Simulation summary

| Formula | Symmetry | System | Method | Remark | Result |
|---|---|---|---|---|---|
| amorphous InGaZnO_x (In/Ga/Zn molar ratio 1/3/6) | - | O atom (bonded to 2 Ga and 2 Zn; 3.44 Å from the defect) at an O vacancy holding one H (charge +1; as H on metal; the missing O was bonded to 1 Ga and 3 Zn; nearest metals Zn at 1.6 Å, Ga at 2.3 Å, Zn at 2.5 Å, Ga at 3.0 Å and Zn at 3.2 Å) | r²SCAN | such values missed their lab check; a learned potential made the glass | quadrupole coupling C_Q of ¹⁷O 3.66 MHz; field-gradient asymmetry η 0.59 |
| Ca adatom on a free-standing 1T-TiS2 monolayer containing a single top-layer S vacancy | - | adsorbed from below | r2SCAN+rVV10 | the spin state depends on the k-mesh | Hirshfeld moment of Ca 0.00 μB; net spin moment 3.1 μB |
| amorphous In-Ga-Zn oxide (In:Ga:Zn = 2:3:1) | - | O atom (bonded to 2 Ga and 1 Zn; 3.10 Å from the defect) at an O vacancy holding one H (charge -1; as H on metal; the missing O was bonded to 1 In, 2 Ga and 1 Zn; nearest metals In at 1.6 Å, Ga at 2.0 Å, Ga at 2.1 Å, Zn at 2.7 Å and Ga at 3.5 Å) | r²SCAN | such values missed their lab check; a learned potential made the glass; it may ionize in a larger cell; metals trap two of the electrons, and in HSE06 such forms are almost never as stable as charge +1 | quadrupole coupling C_Q of ¹⁷O 5.55 MHz; field-gradient asymmetry η 0.46 |
| grain boundary diffusion of In along the Σ3(111)[1-10] symmetric tilt boundary of fcc Cu | - | - | r²SCAN | this method missed its lab check | energy of the substitutional In above the most stable state of In there 0.00 eV; energy of the pair of substitutional In and a vacancy on Cu sites above the most stable state of In there 0.86 eV |
| aminated m-HfO2(001) (3.8 μ-NH2 nm⁻², 3.8 μ-OH nm⁻²) | - | O atom (bonded to O, and to N of the surface) of intact adsorbed O3, surface coverage 0.95 nm⁻² | r2SCAN ΔSCF on r2SCAN+rVV10 geometries | its lab check passed, but had no case like this; the surface is metastable, as it has a lower form; at best metastable, as a reacted form is lower; a bond of the surface opens; less sure, as electrons probably drifted into a level that the hole pulls down | core-level O 1s binding energy (from the vacuum level of the adsorbate-free surface, calibrated to one measured line) 538.50 eV; core-level O 1s binding-energy shift (relative to the substrate's own line) 3.79 eV; final-state (screening) part of the O 1s shift (relative to the substrate's own line) 0.70 eV |
| wurtzite GaN with Zn on 4.17% of the cation sites and Ge on 4.17% of the cation sites | - | stress-free, one quasi-random Ga44Zn2Ge2N48 cell, uniform polarization reversal through the layered hexagonal structure | r2SCAN+rVV10 | not checked against measurements | switching barrier 480.5 meV per formula unit; energy of the reversed state relative to the start, with the dopants left in place 0.5 meV per formula unit; spontaneous polarization (half the charge switched along c) 134.3 μC/cm² |
| interstitial H in amorphous In-W-Zn oxide (In:W:Zn = 3:1:2) | - | 155-atom sample no. 5 | DD-PBE0 | a learned potential made the glass; not checked against measurements | transition level below conduction band (+1/-1, between each charge's most stable site, counting only the hydride at -1) 0.05 eV; transition level below conduction band (+1/-1, between each charge's most stable site) 0.79 eV |
| peracetic acid oxidation of the Si–C bond of the low-k organosilicate model cluster Si(OSiH3)2(OH)–CH3 in water | - | with 3 extra water molecules treated explicitly, 1 mol L⁻¹ etchant, oxidation via a multistep mechanism | PBE0-D3(BJ)/SMD//B3LYP-D4 | this method missed its lab check | Gibbs energy of the reactant complex relative to the separated reactants (25 °C) 18.9 kJ/mol; Gibbs energy of the first transition state relative to the separated reactants (Si-O forms and 3 H transfers, 25 °C) 101.1 kJ/mol; Gibbs energy of the intermediate relative to the separated reactants (adduct, 25 °C) 77.5 kJ/mol; Gibbs energy of the second transition state relative to the separated reactants (C-O forms, Si-C breaks, O-O breaks and 3 H transfers, 25 °C) 139.3 kJ/mol; Gibbs energy of the product complex relative to the separated reactants (25 °C) -311.5 kJ/mol |
| lone Ta atom adsorbed on Al(111) with both in-plane lattice constants expanded by 3% | - | - | RPBE | the same calculation in r2SCAN+rVV10 missed its lab check on metal adatoms | adsorption energy from the free atom (negative if bound) -4.438 eV |
| (10-14) FeCl2 | - | reaction Fe(NH3)* + 2 Cl* → Fe vacancy + FeCl2(NH3)(g) at a top Fe atom (originally bonded to 5 Cl), 1.50 nm^2 surface supercell | rev-vdW-DF2//r2SCAN+rVV10 | not checked against measurements; includes a rearrangement of the surface; its electronic state is in doubt; the vacancy's form may be peculiar to r2SCAN+rVV10 | desorption energy of the etch product 1.29 eV |
| zinc-blende boron nitride | - | substitutional Cu on the B site, charge 0, spin 1, about C2v symmetry, nucleus: Cu with 4 N at 1.79 to 1.82 Å, part of the defect and with the most spin | HSE06 | not checked against measurements | quadrupole coupling eQVzz/h of ⁶³Cu -84.7 MHz; field-gradient asymmetry η 0.82 |
| α-In2Se3-type monolayer In2S2Se (S-In-Se-In-S, bottom to top) | - | in a form that is polar, but stacked as AbBaC, on its own relaxed lattice | r2SCAN+rVV10 | not checked against measurements | energy relative to the polar form 3.16 meV per 5-atom cell |
| NH2/NH-terminated β-Si3N4(0001) (6.0 NH2 nm⁻², 6.0 NH nm⁻²) | - | band of the rock of CH2 bonded to C and Si (mixed with the rock of CH3 bonded to C; one mode per cell) at the reacting site after the step N-H* + Si(nPr)Cl3 → N-Si(nPr)Cl2* + HCl, supercell cross-section 1.5 nm² | rev-vdW-DF2 | such values missed their lab check in r2SCAN+rVV10; the product may have lower forms | harmonic wavenumber 795 cm-1 |
| 2H-molybdenum ditelluride | P63/mmc | substitutional Li on the Mo site | HSE06 | - | distance from the Li atom to its nearest neighbour, Te (charge -3) 2.74 Å; displacement of the Li atom from the lattice site (charge -3) 0.12 Å |
| Mg on Ga's site near the interface of amorphous Al2O3 on amorphous InGaZnO4 | - | 0.2 Å into the amorphous InGaZnO4 from interface 2, at a site bonded to 5 O | HISS | one site in one model; a metastable level in HSE06; involves a charge at which the stack's own anions bond to each other; the same calculation in HSE06 missed its lab check | transition level above valence band of amorphous InGaZnO4 (+1/0) 2.53 eV |
| Ga2O3 (amorphous) | - | one Ne atom, at one cell's bottleneck, in a ring of 5 Ga and 5 O atoms, centred 1.47 Å from the nearest atom of the undisturbed glass, closest contact Ne to O 2.34 Å | rev-vdW-DF2 on r2SCAN+rVV10 geometries | not checked against measurements; a learned potential made the glass; bonds of the glass change | barrier to permeation (highest point of the easiest path through the glass, relative to the free gas) 2.50 eV; barrier to diffusion (highest point of the easiest path through the glass, relative to the lowest site) 1.93 eV |